Calculated properties

Compound & Symmetry & Functional & ΔH_f [eV per atom] \\
\hline
Cr3RuAs4 & #10 & MACE-MPA-0 (machine-learned potential) & -0.17 \\